First-principles data

amorphous Al₂O₃ with 7.2 OH/nm², reaction HfI4 → HfI3* + I*, 1.11 nm² cell
functional: r²SCAN+rVV10
remark: this method missed its lab check on barriers; includes a surface proton's move; one patch of a glass that a learned potential made; other bonds change too; the slab has a lower form
activation barrier (from the adsorbed state): 0.30 eV

α-cristobalite SiO₂(101) surface with 4.9 single silanol groups per nm², Y atom (bonded to 15 C, and to O of the surface) of intact adsorbed Y(MeCp)3, coverage 0.61 per nm²
functional: PBEsol ΔSCF on r²SCAN+rVV10 geometries
remark: its lab check passed, but had no case like this; its calibration, in a metal, may not carry over; less sure for a transition metal in a compound
core-level Y 3d5/2 binding energy (from the vacuum level of the adsorbate-free surface, calibrated to one measured line): 161.84 eV

polar orthorhombic (Pca21) ZrO₂ with Ca on 3.12% of the cation sites and compensating vacancies on 1.56% of the O sites, (001) film at -1% biaxial strain, one quasi-random Zr31CaO63 cell, single domain, axis 1 the long one and 3 along the polarization as counted from fluorite
functional: GGA-PBEsol
remark: not checked against measurements
elastic constant C44: 79 GPa
elastic constant C55: 81 GPa
elastic constant C66: 117 GPa

SiCl2OCH(CH2N(CH3)2)(CH3) adsorbed on Si-terminated NiSi2(111)
functional: rev-vdW-DF2
net Bader charge on the adsorbate: -0.24 e
work function change on adsorption (one adsorbate per 1.54 nm²): -0.58 eV
highest harmonic wavenumber of the adsorbate: 3095 cm-1

H-transfer step from adsorbed CH₃C(C)C(CH)CH₃ to the Ru(0001) surface, CH₃C(C)C(CH)CH₃* → CH₃C(C)C(C)CH₃* + H*
functional: r²SCAN+rVV10//rev-vdW-DF2
remark: not checked against measurements
reaction energy (each species adsorbed separately): -0.29 eV

otherwise H-passivated 4H-SiC(0001̄) surface with bilayer-high steps, reaction CH3* → CH3(g) (desorption of a radical) at a surface Si atom at a step's edge, a neighbouring Si bears H, 2.62 nm² cell
functional: r²SCAN+rVV10
length of the Si-C bond before it breaks: 1.89 Å

(112̄1)[11̄00] STGB in hcp Ti
functional: r²SCAN
remark: this method missed its lab check; a lower structure may exist
grain boundary energy: 0.288 J/m²
excess volume per area: -0.05 Å

bare AlN (101̄0) substrate, surface Al atom (bonded to 3 N, and to N of the adsorbate; level with the adsorbate-free surface's top heavy atom) beside intact adsorbed NH3, coverage 1.08 per nm²
functional: r²SCAN ΔSCF on r²SCAN+rVV10 geometries
remark: its lab check passed, but had no case like this; its calibration, in a metal, may not carry over
core-level Al 2p3/2 binding energy (from the vacuum level of the adsorbate-free surface, calibrated to one measured line): 77.94 eV

SeEt2 adsorbed on bare Cu(111), coverage 1.14 per nm², intact
functional: r²SCAN+rVV10
net Bader charge on the adsorbate: 0.11 e
work function change on adsorption: -1.32 eV

titanium silicide TiSi₂ (Fddd), Co diffusing by the vacancy mechanism, on Ti's site, paired with a vacancy of Ti, axes a < b < c
functional: RPBE on r²SCAN geometries
remark: not checked against measurements; a structure wasn't relaxed in its final electronic state; an upper bound; activation energies built on it missed their lab check
migration barrier (along [011]): 3.92 eV
upper bound on the migration barrier (in all three dimensions): 3.93 eV
top of the highest hop in which the guest moves (above the lowest guest-vacancy pair): 2.37 eV

gaseous HfCpF3, name: (cyclopentadienyl)trifluorohafnium
functional: binary-encounter-Bethe (BEB) theory on Hartree-Fock orbitals with an ωB97M-V threshold
remark: not checked against measurements; Hartree-Fock's electronic state may differ from DFT's
peak total electron-impact ionization cross section: 15.5 Å²
electron energy at the peak of the ionization cross section: 92 eV

zinc-blende SiGe (F-43m), B on Ge's site next to a vacancy of Si, an ordered alloy, charge +1, atom: Si with 1 B at 2.03 Å and 3 Ge at 2.43 to 2.44 Å, 2.0 Å from the defect
functional: PBEsol ΔSCF on r²SCAN geometries
remark: such values missed their lab check; one k-point can split like atoms by about 0.3 eV; the frozen core may make Si's shifts 10 to 20% too large; less sure, as charge may have moved towards the hole
core-level Si 2p binding-energy shift (relative to the perfect crystal): 0.10 eV